amorphous SiO2 with 4.1 OH per nm², reaction O-[C6H12BO2]* + MoCl5 → O-MoCl4* + [C6H12BO2]Cl at a full inhibitor layer of pinacolborane (bound by HBpin + H* → BC6H12O2* + H2; 2.8 per nm²), less one molecule per cell,, 1.45 nm² cell
functional: r2SCAN+rVV10
remark: not checked against measurements; one patch of a glass that a learned potential made; the slab has a lower form
transition-state energy (relative to the separated reactants): 1.13 eV
activation barrier (from the adsorbed state): 1.88 eV
reaction energy (from the separated reactants to the adsorbed products): 0.23 eV
reaction energy (from the separated reactants to the separated products): 0.94 eV

pristine W(110), reaction [C5H7O2]* + Mo(NMe2)4 → NMe2* + [C5H7O2]Mo(NMe2)3* (Mo(NMe2)4 = tetrakis(dimethylamido)molybdenum) at a full inhibitor layer of acetylacetone (enol) (bound by Hacac → C5H7O2* + ½ H2; 2.7 per nm²), less one molecule per cell,, surface cell area 1.48 nm²
functional: r2SCAN+rVV10
remark: not checked against measurements; from a constrained structure, not a true saddle
transition-state energy (relative to the separated reactants): 1.38 eV
activation barrier (from the adsorbed state): 2.52 eV

amorphous Al2O3 with 7.2 OH/nm², reaction O-H* + MoO2Cl2 → O-MoO2Cl* + HCl at a full inhibitor layer of HCOOH (bound by HCOOH + OH* → CHO2* + H2O; 4.5 per nm²), less one molecule per cell,, surface cell area 1.11 nm²
functional: rev-vdW-DF2//r2SCAN+rVV10
remark: not checked against measurements; an unconfirmed saddle; one patch of a glass that a learned potential made; the slab has a lower form
transition-state energy (relative to the separated reactants): 0.46 eV
activation barrier (from the adsorbed state): 1.19 eV

pristine Ru(0001), reaction Ru(EtCp)2 → C14H17Ru* + H* (by C-H scission; Ru(EtCp)2 = bis(ethylcyclopentadienyl)ruthenium) at a full inhibitor layer of (dimethylamino)trimethylsilane (bound by SiMe3(NMe2) → SiC5H14N* + ½ H2; 1.9 per nm²), surface cell area 1.57 nm²
functional: r2SCAN+rVV10
remark: not checked against measurements; the inhibitors move aside, over an unknown barrier; the top may be a constrained point on the way into the layer
transition-state energy (relative to the separated reactants): -0.24 eV
shift of the transition-state energy by the inhibitor (inhibited less uninhibited surface, each at its best site): 2.05 eV

amorphous HfO2 with 6.7 OH/nm², reaction O-H* + Ru(tmm)(CO)3 → O-Ru(CO)3(tmm·H)* (Ru(tmm)(CO)3 = tricarbonyl(trimethylenemethane)ruthenium) at a full inhibitor layer of acetic acid (bound by AcOH + OH* → C2H3O2* + H2O; 6.7 per nm²), less one molecule per cell,, surface cell area 1.19 nm²
functional: rev-vdW-DF2//r2SCAN+rVV10
remark: not checked against measurements; a surface atom is drawn up, over an unknown barrier; an unconfirmed saddle; one patch of a glass that a learned potential made
transition-state energy (relative to the separated reactants): 1.11 eV
activation barrier (from the adsorbed state): 1.59 eV
shift of the transition-state energy by the inhibitor (inhibited less uninhibited surface, each at its best site): 0.58 eV

amorphous Si3N4 film surface with NH2 and NH site densities of 4.3 and 4.3 nm⁻², respectively, reaction [C5H9O2]* + Ru(EtCp)2 → EtCp* + [C5H9O2]Ru(EtCp) (Ru(EtCp)2 = bis(ethylcyclopentadienyl)ruthenium) at a full inhibitor layer of pivalic acid (bound by tBuCOOH + NH2* → C5H9O2* + NH3; 3.4 per nm²), surface cell area 1.16 nm²
functional: r2SCAN+rVV10
remark: not checked against measurements; from a constrained structure, not a true saddle; its edge-sharing tetrahedra may be unusually reactive; one patch of a glass that a learned potential made; other bonds change too; the slab has a lower form
transition-state energy (relative to the separated reactants): 8.77 eV
activation barrier (from the adsorbed state): 9.40 eV

clean TiN (100) facet, reaction triazole → C2H2N3* + H* (by N-H scission, with the H going to the surface's N; triazole = 1,2,4-triazole), surface cell area 1.16 nm²
functional: RPBE//r2SCAN+rVV10
remark: r2SCAN+rVV10 missed its lab check on barriers
transition-state energy (relative to the separated reactants): -0.01 eV

pristine Mo(110), reaction MoOF4 → MoF4* + O* at a full inhibitor layer of acetylacetone (enol) (bound by Hacac → C5H7O2* + ½ H2; 3.3 per nm²), surface cell area 1.54 nm²
functional: r2SCAN+rVV10
remark: not checked against measurements; from a constrained structure, not a true saddle
transition-state energy (relative to the separated reactants): -0.30 eV
shift of the transition-state energy by the inhibitor (inhibited less uninhibited surface, each at its best site): 3.79 eV

pristine Cu(111), reaction C4H9S* + H2O → BuSH + OH* at a full inhibitor layer of butanethiol (bound by BuSH → C4H9S* + ½ H2; 6.1 per nm²), surface cell area 1.48 nm²
functional: RPBE//r2SCAN+rVV10
remark: r2SCAN+rVV10 missed its lab check on layers' densities and losses; a higher saddle may lie on the way
transition-state energy (relative to the separated reactants): 1.86 eV
largest barrier from a minimum on the path itself: 0.80 eV